crystal, space group, system, functional, remark, result
Al3Ba3NbO14Si2, No. 150, -, HSE06, -, calculated direct gap E_g^dir 5.57 eV; calculated band gap including spin-orbit coupling 5.54 eV; mass density 4.51 g/cm3; E_hull (compound itself excluded from the hull) 2 meV per atom
zinc metavanadate, No. 60, -, Boltzmann equation in r2SCAN, -, "fraction of the phonon thermal conductivity carried by interband tunneling at 300 K (r2SCAN BTE) 22.50 %; κ_L,max/κ_L,min at 300 K (r2SCAN, BTE) 1.86; lattice thermal conductivity along the least conductive direction at 300 K (BTE, r2SCAN) 2.35 W/(m K); average frequency-normalised phonon linewidth at 300 K (Boltzmann transport, r2SCAN) 2.89 %; average lattice thermal conductivity at 300 K from the Boltzmann transport equation with r2SCAN 3.20 W/(m K)"
Bi2CaTe4, No. 166, -, "AMSET without the carriers' screening of phonons (r2SCAN's bands fitted to HSE06's, with spin-orbit coupling)", -, "p-type carrier mobility at 600 K computed with AMSET 39 cm2/V·s; (S²σ)_max for hole doping (AMSET, T = 600 K) 3.0 μW/(cm K²); p-type Seebeck coefficient S (10¹⁹ cm⁻³, 600 K, AMSET) 104 μV/K; p-type zT_max at 600 K for an assumed κ_lat 0.14; second-best-axis μ_p at 600 K computed with AMSET 54 cm2/V·s; inverse hole lifetime due to polar phonons in the impurity-free crystal at 600 K 139.9 per ps"
AlOTi3, No. 63, -, r2SCAN with the coupling to phonons, -, "r2SCAN electronic specific heat coefficient γ, including any spin-orbit correction 8.76 mJ/(mol K²)"
CP2Sc6, No. 14, -, r2SCAN, -, modulus of rigidity 56 GPa; Young modulus 139 GPa
tetragonal pentavanadium trisilicide, -, -, "r2SCAN, with independent particles", -, optical constant k of the film at 193 nm 1.93; film refractive index at 193 nm 2.26
Be2Ru, No. 194, -, r2SCAN, the magnetic order is undecided, net spin moment 0.11 μB/atom
GaO6Sc3, No. 148, "bands: hse06, direction: fastest, kelvin: 300, field: 300, length: 50, deformation: 0.5", "ensemble Monte Carlo (on r2SCAN's valleys corrected by HSE06, with an input set by hand)", "with an input chosen by hand, with couplings borrowed from higher states", drift velocity of electrons in an electric field of 300 kV/cm 0.24 10⁷ cm/s; ensemble-averaged electron energy at a field strength of 300 kV/cm 0.052 eV; electron ⟨v⟩ over the first 50 nm travelled at F = 300 kV/cm 0.237 10⁷ cm/s; μ_e along the field (Monte Carlo) 13 cm2/V·s
Li2Ga7, R3m, -, r2SCAN, -, high-frequency dielectric constant ε_∞ 25.95; min. optical phonon freq. (Γ point) 66 1/cm; frequency of the highest optical mode at the Γ point (LO–TO splitting included) 322 1/cm
LiNb10O18, No. 14, -, "r2SCAN, with independent particles", -, optical constant k of the film at 365 nm 1.00; film refractive index at 365 nm 2.37
AgO8Se2Tl, No. 12, -, HSE06, -, heat of formation -0.57 eV per atom
CuInGeSe4, I-4, -, DD-r2SCANH with spin-orbit coupling, -, DD-r2SCANH minimum direct gap minus fundamental gap 0.00 eV
Ti6IrGa, Pm-3, -, r2SCAN, -, Fermi velocity 2.57 10⁵ m/s; Drude plasma frequency for E ∥ a 2.55 eV; Drude plasma frequency for E ∥ b 2.55 eV; plasma frequency along the c axis 2.55 eV
As2CrTi, No. 51, (011) face, r2SCAN, -, work function Φ 4.94 eV
potassium tetrafluoropalladate(II), No. 12, (11-1) face, r2SCAN+rVV10, -, surface energy σ 0.31 J m-2
Cu2HgO4, No. 88, -, r2SCAN, -, calculated energy gap 0.46 eV